Relaxed structures from a DFT study of these cases:
- H2 adsorbed on a full inhibitor layer of butylamine (bound by BuNH2 → C4H10N* + ½ H2; 5.6 per nm²) on bare TiN(100)
- the reaction C4H10N* + H2 → BuNH2 + H* at a full inhibitor layer of butylamine (bound by BuNH2 → C4H10N* + ½ H2; 5.6 per nm²) on bare TiN(100)

They can include metastable forms and reference structures, such as a clean host or a free molecule. Learned potentials proposed many of the starting structures, and made any amorphous part.

A slab (C36H91N89Ti80), relaxed in r2SCAN+rVV10 with the first 80 atoms held:
296
Lattice="13.3585 0 0 0 13.3585 0 0 0 30" pbc="T T F"
N 0 0 6
N 6.679 0 6
Ti 4.676 0.668 6
Ti 11.355 0.668 6
N 2.672 1.336 6
N 9.351 1.336 6
Ti 0.668 2.004 6
Ti 7.347 2.004 6
N 5.343 2.672 6
N 12.023 2.672 6
Ti 3.34 3.34 6
Ti 10.019 3.34 6
N 1.336 4.008 6
N 8.015 4.008 6
Ti 6.011 4.676 6
Ti 12.691 4.676 6
N 4.008 5.343 6
N 10.687 5.343 6
Ti 2.004 6.011 6
Ti 8.683 6.011 6
N 0 6.679 6
N 6.679 6.679 6
Ti 4.676 7.347 6
Ti 11.355 7.347 6
N 2.672 8.015 6
N 9.351 8.015 6
Ti 0.668 8.683 6
Ti 7.347 8.683 6
N 5.343 9.351 6
N 12.023 9.351 6
Ti 3.34 10.019 6
Ti 10.019 10.019 6
N 1.336 10.687 6
N 8.015 10.687 6
Ti 6.011 11.355 6
Ti 12.691 11.355 6
N 4.008 12.023 6
N 10.687 12.023 6
Ti 2.004 12.691 6
Ti 8.683 12.691 6
Ti 0 0 8.112
Ti 6.679 0 8.112
N 4.676 0.668 8.112
N 11.355 0.668 8.112
Ti 2.672 1.336 8.112
Ti 9.351 1.336 8.112
N 0.668 2.004 8.112
N 7.347 2.004 8.112
Ti 5.343 2.672 8.112
Ti 12.023 2.672 8.112
N 3.34 3.34 8.112
N 10.019 3.34 8.112
Ti 1.336 4.008 8.112
Ti 8.015 4.008 8.112
N 6.011 4.676 8.112
N 12.691 4.676 8.112
Ti 4.008 5.343 8.112
Ti 10.687 5.343 8.112
N 2.004 6.011 8.112
N 8.683 6.011 8.112
Ti 0 6.679 8.112
Ti 6.679 6.679 8.112
N 4.676 7.347 8.112
N 11.355 7.347 8.112
Ti 2.672 8.015 8.112
Ti 9.351 8.015 8.112
N 0.668 8.683 8.112
N 7.347 8.683 8.112
Ti 5.343 9.351 8.112
Ti 12.023 9.351 8.112
N 3.34 10.019 8.112
N 10.019 10.019 8.112
Ti 1.336 10.687 8.112
Ti 8.015 10.687 8.112
N 6.011 11.355 8.112
N 12.691 11.355 8.112
Ti 4.008 12.023 8.112
Ti 10.687 12.023 8.112
N 2.004 12.691 8.112
N 8.683 12.691 8.112
N 0 0 10.237
Ti 4.669 0.673 10.236
Ti 11.353 0.664 10.228
N 9.353 1.34 10.231
Ti 0.665 2.004 10.231
Ti 7.336 1.965 10.214
N 5.346 2.673 10.231
Ti 3.343 3.33 10.232
Ti 10.064 3.352 10.221
N 1.33 4.009 10.24
Ti 5.973 4.692 10.218
Ti 12.664 4.686 10.244
N 10.686 5.344 10.238
Ti 2.006 6.008 10.235
Ti 8.724 6.046 10.226
N 6.684 6.679 10.235
Ti 11.355 7.318 10.246
Ti 4.67 7.357 10.228
N 2.666 8.016 10.237
Ti 0.664 8.684 10.233
Ti 7.336 8.688 10.226
N 12.02 9.345 10.241
Ti 3.336 10.019 10.232
Ti 10.016 10.006 10.234
N 8.014 10.686 10.235
Ti 6.011 11.363 10.232
Ti 12.687 11.358 10.232
N 4.006 12.023 10.24
Ti 2.003 12.689 10.233
Ti 8.691 12.681 10.227
N 2.671 1.334 10.253
N 12.029 2.671 10.255
N 8.017 4.011 10.255
N 4 5.345 10.255
N 0.001 6.676 10.254
N 9.354 8.02 10.252
N 5.341 9.356 10.25
N 1.333 10.687 10.254
N 10.686 12.018 10.252
N 6.677 13.353 10.253
Ti 9.347 1.335 12.212
Ti 5.347 2.673 12.22
Ti 1.337 4.002 12.221
Ti 8.013 4.01 12.218
Ti 6.675 6.686 12.216
Ti 2.668 8.015 12.221
Ti 12.022 9.35 12.223
Ti 8.005 10.686 12.22
Ti 4.009 12.021 12.225
Ti 0.001 13.354 12.221
N 4.683 0.668 12.328
N 11.353 0.666 12.325
N 0.683 2 12.306
N 7.358 2.02 12.311
N 3.339 3.337 12.338
N 9.999 3.329 12.336
N 6.029 4.676 12.341
N 12.697 4.655 12.344
N 2.003 6.009 12.323
N 4.673 7.354 12.334
N 11.367 7.353 12.313
N 0.666 8.684 12.336
N 7.342 8.687 12.297
N 3.339 10.019 12.316
N 10.011 10.01 12.34
N 6.01 11.361 12.343
N 12.681 11.355 12.331
N 2.002 12.69 12.344
N 8.683 12.688 12.315
Ti 10.678 5.332 12.416
N 8.661 6.017 12.357
Ti 6.684 0.017 12.579
Ti 2.673 1.342 12.597
Ti 12.025 2.654 12.6
Ti 4.015 5.345 12.575
Ti 0.003 6.685 12.61
Ti 9.342 8.029 12.602
Ti 5.338 9.349 12.582
Ti 1.335 10.69 12.589
Ti 10.682 12.029 12.587
H 10.696 5.358 14.185
N 6.831 0.197 14.502
N 2.719 1.338 14.523
N 12.096 2.488 14.503
N 4.086 5.352 14.498
N 0.065 6.685 14.516
N 9.406 8.009 14.514
N 5.437 9.354 14.497
N 1.379 10.665 14.51
N 10.655 12.042 14.511
H 8.773 0.929 14.603
H 7.073 2.876 14.747
H 7.081 10.602 14.735
H 11.499 1.789 14.935
H 12.618 6.223 14.938
H 5.776 6.511 14.859
H 8.984 7.161 14.887
H 1.998 0.798 14.995
H 4.349 2.551 14.961
H 0.199 3.884 14.978
H 3.359 4.855 15.004
H 1.772 7.77 14.993
H 4.779 8.797 15.034
H 10.961 9.315 14.97
H 0.685 10.084 14.972
H 9.822 11.657 14.951
H 2.999 11.887 14.955
H 12.384 13.065 15.049
H 6.065 13.289 15.111
C 7.854 0.922 15.218
H 9.505 3.133 15.291
C 6.445 9.94 15.346
C 5.118 5.808 15.397
C 3.692 1.829 15.469
C 12.966 3.102 15.477
C 1.057 7.087 15.479
C 10.385 8.508 15.451
C 2.361 11.14 15.454
C 11.642 12.389 15.504
C 7.517 2.362 15.611
H 5.764 4.976 15.722
H 8.061 5.128 15.71
H 11.105 7.714 15.701
H 4.356 1.018 15.822
H 1.661 6.228 15.819
H 7.121 9.175 15.753
H 3.042 10.331 15.766
H 12.22 11.507 15.828
H 0.334 2.371 15.867
H 5.255 11.579 16.036
H 8.157 0.385 16.129
C 8.753 3.113 16.091
H 11.593 4.545 16.266
H 3.956 7.367 16.311
H 10.498 0.605 16.425
H 6.745 2.355 16.39
H 2.48 3.365 16.37
H 13.281 8.676 16.39
H 1.156 12.651 16.403
C 8.471 4.539 16.536
H 9.172 9.938 16.499
C 5.871 10.785 16.475
C 12.216 3.727 16.648
C 4.566 6.514 16.631
C 3.069 2.496 16.691
C 0.464 7.775 16.704
C 9.771 9.054 16.74
C 1.741 11.771 16.697
H 7.763 11.753 16.739
C 11.03 13.055 16.732
H 9.204 2.556 16.922
H 9.382 5.039 16.871
H 2.347 1.799 17.139
H 11.524 2.982 17.059
H 3.873 5.832 17.141
H 13.063 7.112 17.139
H 6.333 7.646 17.098
H 9.069 8.309 17.139
H 5.186 10.171 17.073
H 1.018 11.062 17.122
H 10.26 12.385 17.14
H 4.805 3.609 17.303
H 0.511 4.917 17.342
H 2.234 8.814 17.342
H 3.495 12.842 17.331
H 12.785 0.725 17.422
H 7.746 4.561 17.354
H 11.53 10.106 17.393
C 6.948 11.382 17.372
C 5.636 6.972 17.611
H 6.073 13.345 17.64
C 4.083 2.913 17.747
C 12.033 0.035 17.824
C 13.138 4.214 17.757
C 1.495 8.124 17.767
C 10.801 9.4 17.807
C 2.762 12.149 17.761
H 6.23 6.108 17.927
H 2.051 7.22 18.039
H 7.382 10.592 17.991
H 3.329 11.255 18.046
H 4.661 2.034 18.059
H 0.362 3.367 18.14
H 11.367 8.5 18.064
H 12.577 12.487 18.112
C 6.447 12.518 18.252
H 11.8 5.729 18.547
H 4.464 8.54 18.554
H 2.839 4.426 18.682
H 1.571 0.311 18.755
H 10.83 1.559 18.794
C 5.054 7.664 18.837
H 0.327 9.647 18.789
C 12.38 4.872 18.902
H 9.65 10.916 18.853
H 5.627 12.195 18.897
H 7.241 12.913 18.889
C 3.43 3.551 18.966
C 0.884 8.735 19.021
C 2.138 12.769 19.004
C 11.378 0.649 19.054
C 10.185 9.988 19.069
H 11.676 4.17 19.357
H 4.391 6.99 19.387
H 2.753 2.848 19.458
H 0.185 8.039 19.493
H 5.837 7.995 19.521
H 9.468 9.293 19.515
H 1.448 12.071 19.486
H 10.666 13.311 19.503
H 4.172 3.872 19.7
H 13.054 5.225 19.686
H 2.898 13.046 19.737
H 12.115 0.91 19.816
H 1.651 8.99 19.756
H 10.946 10.21 19.821
